DFT results

Within RPBE ΔSCF on r2SCAN+rVV10 geometries, a surface Ru atom (bonded to 9 Ru, and to Hf of the adsorbate; 0.1 Å below the adsorbate-free surface's top heavy atom) beside intact adsorbed Hf(OMe)4 on bare Ru(0001) (coverage 0.99 per nm²) (remark: its lab check passed, but had no case like this) is found to have a Ru 3d5/2 binding energy (referenced to the Fermi level, calibrated to one measured line) of 279.50 eV and a ruthenium 3d5/2 core-electron binding energy shift (ΔCEBE) from the same level in the substrate of -0.50 eV.